First-principles data

formula  symmetry  functional  remark  result
P63/mmc Ti2AlN(0001) on Fm-3m ThO2(111)  -  r2SCAN+rVV10 with HSE06 band edges  this method failed a lab check: a barrier's change between two metals on one substrate  electron barrier 1.10 eV; hole barrier 4.93 eV
1L BiOI in contact with Pb(111)  -  r2SCAN+rVV10  -  unrelaxed work of separation 0.315 J/m²; spacing 3.60 Å; work function of the contact 3.81 eV; change of vacuum level on adding the sheet 0.480 eV
CsCl-type TbZn(110) on a tetragonal MgAs<sub>4</sub>(101) substrate  -  r2SCAN+rVV10 with HSE06 band edges  this method failed a lab check: a barrier's change between two metals on one substrate; 4f levels left out  electron barrier 0.502 eV; hole barrier 0.900 eV
hexagonal InN(11-20) on cubic InP(110), coincidence cell 2  -  r2SCAN+rVV10 with HSE06 band edges  -  valence offset (film less substrate) -0.777 eV; conduction offset (film less substrate) -1.47 eV
fcc Pd(110)/cubic InSb(110) interface  -  r2SCAN+rVV10  -  shortest distance across 2.57 Å; interface dipole 0.704 eV
tetragonal CdSnAs<sub>2</sub>(100) on cubic SrS(100)  -  r2SCAN+rVV10 with HSE06 band edges  -  valence offset (film less substrate) 0.377 eV; conduction offset (film less substrate) -2.85 eV
tetragonal ZrSiSe(001)/orthorhombic Ir<sub>3</sub>Si<sub>4</sub>(100) interface  -  r2SCAN+rVV10  -  work of separation 0.986 J/m²; shortest distance across 2.61 Å; contact potential 0.352 eV
ScTe<sub>3</sub>  P2<sub>1</sub>/m  r2SCAN+rVV10  -  magnetic moment 0.00 μB per atom